[optB88-vdW//rev-vdW-DF2] breakdown of Al(CH2CHCH2)(C2H5)2 already adsorbed on Al/Ir-terminated IrAl(110) into Al(C2H5)2* and CH2CHCH2* (remark: this method puts whole depositions too far uphill): reaction energy (each species adsorbed separately) = -0.39 eV
[ωB97M-V//ωB97X-D3(BJ)] anion dissociation (HfCl3(NSi2H6)⁻ → HfCl2(NSi2H6)⁻ + Cl, gas phase) (remark: not checked against measurements): dissociation energy at 0 K = 4.94 eV
[ωB97M-V//ωB97X-D3(BJ)] gas-phase dissociation SiCpF3⁻ → SiF3 + Cp⁻ (remark: not checked against measurements; the ion is at best metastable): dissociation energy at 0 K = 1.43 eV
[r2SCAN] amorphous InGaZnO_x (In/Ga/Zn molar ratio 1/1/2), O atom (bonded to 1 Ga and 2 Zn; 2.97 Å from the defect) at interstitial H (charge -1; as a hydroxyl; nearest metals Ga at 2.3 Å, Zn at 2.4 Å, Zn at 2.5 Å, Ga at 2.6 Å and In at 2.8 Å) (remark: such values missed their lab check; a learned potential made the glass; metals trap two of the electrons, and in HSE06 such forms are almost never as stable as charge +1; includes a lasting rearrangement of the glass): quadrupole coupling C_Q of ¹⁷O = 5.16 MHz, field-gradient asymmetry η = 0.13
[r²SCAN with spin–orbit coupling + Boltzmann transport with a constant relaxation time] PtLu (space group Pnma, no. 62), r2SCAN-relaxed structure, b < c < a (remark: the same calculation in r2SCAN missed its lab check on Hall coefficients for a constant mean free path; a component's sign depends on the scattering that is assumed): ordinary weak-field Hall coefficient at 295 K (negative if electron-like) (field along a) = 0.547 ×10⁻¹⁰ m³/C, ordinary weak-field Hall coefficient at 295 K (negative if electron-like) (field along b) = -0.592 ×10⁻¹⁰ m³/C, ordinary weak-field Hall coefficient at 295 K (negative if electron-like) (field along c) = 1.85 ×10⁻¹⁰ m³/C, ordinary weak-field Hall coefficient at 295 K (negative if electron-like) (averaged over directions) = 0.603 ×10⁻¹⁰ m³/C
[scalar-relativistic MP2] pair of neutral Li and Zr atoms in vacuum, for the lowest-energy unrestricted determinant found (remark: unlike r2SCAN's): net number of unpaired spins (0.35 Å apart) = 1, net number of unpaired spins (1.6 Å apart) = 1, net number of unpaired spins (1.8 Å apart) = 1, net number of unpaired spins (2 Å apart) = 3
[PBEsol on HSE06 geometries] beta-Ga2O3, Va_{Ga}, charge 0, spin 1/2, on the Ga site with 4 O at a mean 1.84 Å, about C1 symmetry, nucleus: Ga with 5 O at 1.87 to 2.08 Å, part of the defect, 3.19 Å from the atom with the most spin (remark: this charge is never the stable one; the isotropic part lacks core polarization): isotropic ⁶⁹Ga hyperfine coupling a = -6.88 MHz, axial ⁶⁹Ga hyperfine coupling b (A∥ = a + 2b) = 0.37 MHz
[r²SCAN ΔSCF on r²SCAN+rVV10 geometries] pristine p(2×2)-reconstructed Si(100) with buckled dimers, C atom (bonded to H and 2 C, and to Si of the surface; one of 2 alike) of intact adsorbed benzotriazole, coverage 0.85 × 10¹⁴ cm⁻² (remark: not checked against measurements): core-level C 1s binding-energy shift (relative to C bonded to H and 2 C in gaseous benzotriazole, 1.38 and 1.41 Å from its heavy neighbours) = -0.59 eV, initial-state part of the C 1s shift (relative to C bonded to H and 2 C in gaseous benzotriazole, 1.38 and 1.41 Å from its heavy neighbours) = 1.52 eV, final-state (screening) part of the C 1s shift (relative to C bonded to H and 2 C in gaseous benzotriazole, 1.38 and 1.41 Å from its heavy neighbours) = -2.11 eV
[r2SCAN] H_i in a-InGaZnO4 (quench rate 270 K/ps), charge state q = -1, hydroxyl with r(O–Zn) = 1.99 Å, r(O–In) = 2.17, 2.45 Å and r(H···O) = 1.55 Å to the next O (remark: a learned potential made the glass; this method's wavenumbers just missed their lab check): harmonic O-H stretch wavenumber = 2863 cm-1, O-H bond length = 1.006 Å, Bader charge of H = 0.63 e
[r²SCAN on r²SCAN+rVV10 geometries] amorphous SiO2 with 4.1 OH groups/nm², C atom (in C6H6N; bonded to 2 C and N) of the adsorbed product of the step OH* + aniline → NHPh* + H2O, coverage 0.69 × 10¹⁴ cm⁻² (remark: one small patch, and a learned potential made the glass; the surface is metastable, as it has a lower form; the product may have lower forms): Bader charge of C (ground state) = 0.36 e, Bader charge of C (with the core hole, counting its charge) = -0.82 e, adsorbate's gain of Bader electrons with the core hole (which overstates the charge transfer) = 0.10
[LAK on r²SCAN geometries] amorphous In-Ga-Zn oxide (In:Ga:Zn = 2:1:2), In atom (with a share of the trapped electrons; neighbours O at 2.08, 2.35, 2.35 and 2.48 Å; nearest metal In at 2.87 Å; 2.06 Å from the defect) at an O vacancy holding one H (charge -1; as H on metal; the missing O was bonded to 3 In; nearest metals In at 2.1 Å, In at 2.1 Å, In at 2.2 Å, Ga at 3.3 Å and In at 3.3 Å) (remark: such values missed their lab check, which had only other elements; a learned potential made the glass; metals trap two of the electrons, and in HSE06 such forms are almost never as stable as charge +1): quadrupole coupling C_Q of ¹¹⁵In = -405 MHz, field-gradient asymmetry η = 0.30
[rev-vdW-DF2] solid Al(C4H14BN2)2H (C4H14BN2 has SMILES CN(C)[BH2-]N(C)C), molecular crystal, space group Pnn2, 2 formula units per primitive cell, an ordered model of a disordered crystal (remark: this method missed its lab check on differences between like compounds): change in zero-point energy on sublimation = -0.9 kJ/mol
[PW6B95-D3(BJ)//ωB97X-D3(BJ)] reactant complex of the gas-phase ligand exchange Co(tmeda)Cl2 + AlH3 → CoH(tmeda)Cl + AlH2Cl, quartet; tmeda: tetramethylethylenediamine (remark: not checked against measurements): enthalpy at 298 K relative to the separated reactants = -99.3 kJ/mol
[transition-state theory on optB88-vdW//r²SCAN+rVV10] bare Mo(110), TaCl5 adsorbed on a full inhibitor layer of (dimethylamino)trimethylsilane (bound by SiMe3(NMe2) → SiC5H14N* + ½ H2; 2.0 per nm²), 1.54 nm² cell (remark: not checked against measurements; with estimated vibrations): Arrhenius activation energy of molecular desorption (400 °C) = 0.86 eV, log10 of the rate constant of molecular desorption in s⁻¹ (250 °C) = 9.3, log10 of the rate constant of molecular desorption in s⁻¹ (400 °C) = 11.2, log10 of the rate constant of molecular desorption in s⁻¹ (550 °C) = 12.4
[PBE0-D3(BJ)] the gas-phase reaction Ti(vinyl)Cl3 → TiCl3 + vinyl: Ti-C distance to the leaving ligand in the reactant = 2.012 Å, total Wiberg-Mayer bond order to the leaving ligand = 0.93, relaxed force constant of the bond that breaks = 231 N/m, Bader charge on the leaving ligand in the reactant = -0.35 e, electronic dissociation energy to unrelaxed fragments = 286 kJ/mol
[r2SCAN] Ir (space group Fm-3m, no. 225), P bound to a monovacancy, P adjacent to 12 Ir (remark: not checked against measurements; the small cell strains the interstitial, raising its energy): binding energy of interstitial P to the vacancy (positive if they attract, without zero-point energy) = 3.65 eV, binding energy of interstitial P to the vacancy (positive if they attract, with zero-point energy) = 3.72 eV
[r²SCAN ΔSCF] amorphous In-Ga-Zn oxide (In:Ga:Zn = 2:3:1), Ga atom (neighbours O at 1.78, 1.85 and 1.90 Å; H at 1.59 Å; nearest metal In at 3.08 Å; 1.59 Å from the defect) at an O vacancy holding one H (charge -1; as H on metal; the missing O was bonded to 2 In and 1 Ga; nearest metals Ga at 1.8 Å, In at 2.2 Å, In at 2.2 Å, Ga at 3.4 Å and In at 3.5 Å) (remark: not checked against measurements; a learned potential made the glass; it may ionize in a larger cell; metals trap two of the electrons, and in HSE06 such forms are almost never as stable as charge +1; includes a lasting rearrangement of the glass; without the cell's charged background, about 0.2 eV higher per unit of positive charge): core-level Ga 2p binding-energy shift (relative to its element's mean in the defect-free film) = 0.34 eV
[ωB97X-D3(BJ)] gaseous TaCl4(NHtBu)⁺, doublet, cation of: (tert-butylamido)tetrachlorotantalum (remark: the ion is at best metastable): Hirshfeld charge on the Ta atom = 0.67 e, least positive Hirshfeld charge on one Cl atom = -0.07 e, most positive Hirshfeld charge on one Cl atom = 0.01 e, Hirshfeld charge on the tert-butylamido ligand = 0.45 e, Hirshfeld spin population on the Ta atom = -0.01, lowest Hirshfeld spin population on one Cl atom = 0.00
[ωB97M-V/SMD//B3LYP-D4] the aqueous cleavage of the Si-N bond of Si(OH)3-NHBH2 (a cluster model of SiBN) by acid hydrolysis with H3O⁺, 3 further explicit waters, etchant at 1 mol/L, associative path (remark: this method missed its lab check; probably too high, as the hydronium must stay beside the bond): electronic energy of the reactant complex relative to the separated reactants = -39.0 kJ/mol, electronic energy of the first transition state relative to the separated reactants (Si-O forms) = 30.0 kJ/mol, electronic energy of the intermediate relative to the separated reactants (adduct) = 3.4 kJ/mol, electronic energy of the second transition state relative to the separated reactants (Si-N breaks and 2 H transfers) = 7.4 kJ/mol, electronic energy of the product complex relative to the separated reactants = -66.8 kJ/mol
[PBEsol + Landauer transport] Al substituting for Ni at the asymmetric 35.4° grain boundary (1 -4 1)/(-11 -4 5) (Σ27) in CsCl-type NiAl, lowest arrangement found, 3.83 antisite atoms per nm² (remark: the same calculation in r2SCAN missed its lab check on pure metals' clean boundaries; includes any change in the boundary's own structure): specific resistance added to the clean boundary's = 0.212 fΩ m²
[rev-vdW-DF2//r²SCAN+rVV10] initially bare monoclinic ZrO2(-111), after replacing 5.3 O per nm² by 2 Br each, removal of one surface atom as ZrBr4(g), 1.33 nm² cell (remark: not checked against measurements; a rebuilt layer, which a real surface needn't reach; an upper bound): removal energy (at the easiest site found, with any ligands taken from the surface) = 2.93 eV
[harmonic transition-state theory on rev-vdW-DF2] reaction Al(N(CH3)2)3* + Co(tmeda)Cl2* → Al(N(CH3)2)3Cl* + Co(tmeda)Cl* on Al/Co-terminated CoAl(110), tmeda: tetramethylethylenediamine (remark: this method missed its lab check on barriers; close to its periodic image, so may depend on the cell's size; the barrier may be far too high, as the path may not begin at the reactant's lowest pose; no saddle, as the path falls straight to the products): log10 of the forward rate constant in s⁻¹ (200 °C, per site at unit coverages) = 1.4, log10 of the forward rate constant in s⁻¹ (300 °C, per site at unit coverages) = 3.0, log10 of the forward rate constant in s⁻¹ (400 °C, per site at unit coverages) = 4.1, log10 of the backward rate constant in s⁻¹ (300 °C, per site at unit coverages) = 2.1
[transition-state theory on rev-vdW-DF2//r²SCAN+rVV10 (no better than guessing on published processes)] clean Cu(111) vs. methylated amorphous SiO2 as a proxy for SiOCH, with Si-CH3 and OH densities of 2.8 and 1.4 nm⁻², initial uptake of pentakis(dimethylamido)tantalum after the inhibitor acetic acid (100 Pa; a full layer wherever it stays), at 10 Pa precursor (remark: this method missed its lab check on sticking probabilities; first steps on ideal surfaces, not a film's selectivity; one patch of a glass that a learned potential made; the slab may have a lower form; this approach missed its lab check on selectivity; uptake on Cu(111) is rough): log10 of the uptake rate on Cu(111) over that on SiOCH (350 °C) = 6.3
[PW6B95-D3(BJ)//ωB97X-D3(BJ)] gas-phase TaBr5 + Al(CH3)3 ligand-exchange product complex before dissociation into Ta(CH3)Br4 and Al(CH3)2Br, multiplicity = 1 (remark: not checked against measurements): enthalpy at 298 K relative to the separated reactants = -116.0 kJ/mol